a Pca2_1 Hf0.5Zr0.5O2 (011) slab in vacuum (8 cation layers) (3 OH⁻ attached to the positive polar surface and 3 H⁺ to the negative one per 75 Å², 1×2 in-plane supercell, polar c axis, Hf planes alternating with Zr planes) was studied in r2SCAN+rVV10 (remark: not checked against measurements; it may have no barrier to the lower form; only metastable), where its mean cation Bader charge in cation layer 7 (counted from the polarization's positive face) equals 2.67 e and its mean cation Bader charge in cation layer 8 (counted from the polarization's positive face) equals 2.60 e. Within r2SCAN+rVV10, a Pca2_1 HfO2 (101) slab in vacuum (8 cation layers) (polar c axis, 1 O replaced by N on the positive surface and as many H⁺ adsorbed on the negative surface per 36 Å² cell) (remark: not checked against measurements) is found to have a mean cation Bader charge in cation layer 7 (counted from the polarization's positive face) of 2.66 e and a mean cation Bader charge in cation layer 8 (counted from the polarization's positive face) of 2.60 e. Within r2SCAN+rVV10, a Pca2_1 ZrO2 (011) slab in vacuum (8 cation layers) (polar along c, each face carrying 3 NH3 per 38 Å² surface cell) (remark: not checked against measurements; it may have no barrier to the lower form; only metastable) is found to have a mean cation Bader charge in cation layer 7 (counted from the polarization's positive face) of 2.67 e and a mean cation Bader charge in cation layer 8 (counted from the polarization's positive face) of 2.65 e.